Simulation summary

rSCAN run on HfZrN2 (space group Fdd2) (remark: doubtful: it includes the strain energy of another functional's geometry) finished: energy relative to the ordered P-6m2 structure = 0.698 meV per atom
GFN1-xTB (tight binding) run on Si2GeN4 (space group P21/m), under uniaxial strain of +2% in the [010] direction finished: calculated smallest direct gap = 3.860 eV
vdW-DF run on Li2RhAl (space group F-43m), under uniaxial strain of +3.6% in the [110] direction finished: calculated energy gap = 0.00 eV
AM05 run on CsCl-type AuZn, biaxially strained by -1% in the (001) plane finished: mean density of states in a window of roughly ±0.2 eV centred on E_F = 0.230 states/eV per atom, Fermi velocity averaged over the Fermi surface = 14.88 10⁵ m/s, direction-averaged in-plane stress σ_ip (positive for tension) = -0.425 GPa
DFT (r2SCAN) run on GeSi7 (space group Pmm2), under +3% shear between [100] and [010] finished: m_h* (harmonic average over directions) = 0.199 mₑ, strain energy E_s = 2.993 meV per atom, shear stress τ = 1.563 GPa
DFT-PBEsol run on Ruddlesden-Popper Sr2SnO4 (space group I4/mmm), +1% biaxial strain in the (100) plane finished: m_h* (harmonic average over directions) = 1.343 mₑ, strain energy E_s = 2.351 meV per atom, direction-averaged in-plane stress σ_ip (positive for tension) = 2.675 GPa
GFN1-xTB (tight binding) run on BN (space group P-6m2) (remark: doubtful) finished: electron band mass = 1.53 mₑ
DFT-PBE run on Na6ZnSn2 (space group C2/m) finished: formation energy per atom = -0.16 eV per atom
DFT-PBEsol run on CdZnS2 (space group P3m1), biaxially strained by +3% in the (0001) plane finished: V/N = 22.6 A^3/atom
r2SCAN+rVV10 run on ZrSi4Ge5 (space group I-4m2) finished: mean density of states in a window of roughly ±0.2 eV centred on E_F = 0.211 states/eV per atom
PBE+D3(BJ) run on InGaN2 (space group R3m) finished: lowest optical-branch frequency at the BZ center (negative for an imaginary mode) = 98.59 cm-1
MACE-MPA-0 (machine-learned potential) run on Cd2SrIrO6 (space group Fm-3m) finished: formation energy per atom = -1.09 eV per atom
DFT-PBEsol run on Os2CdZn4Ga (space group R-3m), at 4 GPa finished: mean density of states in a window of roughly ±0.2 eV centred on E_F = 0.382 states/eV per atom
HSEsol run on SnPbTe2, sheet finished: calculated energy gap = 1.15 eV
DFT-PBEsol run on Ti5CN4 (space group R-3m), +2% biaxial strain in the (0001) plane, other dimensions held finished: average nearest-neighbor distance ⟨d_NN⟩ = 2.133 Å, min. N–1NN distance = 2.129 Å, d_max from N to its first coordination shell = 2.164 Å
DFT-PBE run on CoNiCu2 (space group Pmm2) finished: V/N = 11.5 A^3/atom
DFT-PBE run on hcp Re (space group P63/mmc) finished: mean density of states in a window of roughly ±0.2 eV centred on E_F = 0.848 states/eV per atom, Fermi velocity averaged over the Fermi surface = 5.536 10⁵ m/s
DFT-PBEsol run on Ca2TiTaO6 (space group P4/mmm), at 12 GPa finished: mean density of states in a window of roughly ±0.2 eV centred on E_F = 0.181 states/eV per atom
DFT-PBEsol run on Ti2ZnSn (space group Pmmm), P = 4.5 GPa finished: d_max from Ti to its first coordination shell = 2.972 Å, relative volume change = -3.470 %
DFT (LDA) run on GaSbP6 (space group R3m), biaxially strained by -1% in the (0001) plane finished: mean density of states in a window of roughly ±0.2 eV centred on E_F = 0.206 states/eV per atom
PBE+D3(BJ) run on MgZn4O5 (space group R-3m), under +2.25% shear between [0001] and [11-20] finished: electron band mass = 0.20 mₑ
RPBE run on Y2Sc2InN5 (space group R3m), -2.25% strain along [0001], no Poisson relaxation finished: electron band mass = 0.34 mₑ
PBE+D3(BJ) run on B2NP (space group P3m1), P = 2 GPa finished: lattice parameter a = 2.677 Å, lattice constant c = 18.32 Å, crystallographic density D_x = 2.918 g/cm^3, average nearest-neighbor distance ⟨d_NN⟩ = 1.681 Å, min. B–1NN distance = 1.531 Å, d_max from B to its first coordination shell = 1.897 Å
HSE06@PBE run on epsilon-GaTe (space group P-6m2) finished: calculated energy gap = 0.69 eV [lab value: GaTe (layered, C2/m): band gap 1.8 eV (0 K)]
LAK run on Y2Sc2GaN5 (space group Cm) finished: electron band mass = 0.37 mₑ
PET-OMat-S+D3(BJ) (machine-learned potential) run on CaCdZn2O4 (space group Amm2), -1.5% biaxial strain in the (010) plane finished: V/N = 14.9 A^3/atom
PET-OMAD-S (machine-learned potential) run on GeSb2Te4 (space group I-4m2) (remark: doubtful: it includes the strain energy of another functional's geometry) finished: formation energy per atom = 0.00 eV per atom [lab value: GeSb2Te4 (phase not stated): formation enthalpy -92 kJ/mol]
DFT-PBE run on CuSbS2 (space group C2/m) finished: crystallographic density D_x = 5.357 g/cm^3, average nearest-neighbor distance ⟨d_NN⟩ = 2.563 Å, lattice parameter a = 6.827 Å, b-axis length = 3.768 Å, lattice constant c = 6.548 Å, conventional unit cell angle β = 113.4 deg [lab value: CuSbS2 (chalcostibite, Pnma): density 5.011 g/cm³ (calculated from X-ray cell)]
DFT-PBEsol run on Fe2PtNi5 (space group Pmm2) finished: net spin moment = 1.17 μ_B/atom
DFT (r2SCAN) run on CuAl7 (space group C2/m), -3.6% biaxial strain parallel to (001), zero out-of-plane strain finished: mean density of states in a window of roughly ±0.2 eV centred on E_F = 0.333 states/eV per atom, direction-averaged in-plane stress σ_ip (positive for tension) = -10.24 GPa
PET-MAD-S 1.6 (machine-learned potential) run on 2H-CuInO2, biaxially strained by -1.6% in the (11-20) plane finished: strain energy E_s = 5.877 meV per atom, direction-averaged in-plane stress σ_ip (positive for tension) = -4.364 GPa
DFT-PBE run on α-CsCrCl3 (space group P63/mmc), ferromagnetic finished: formation energy per atom = -1.42 eV per atom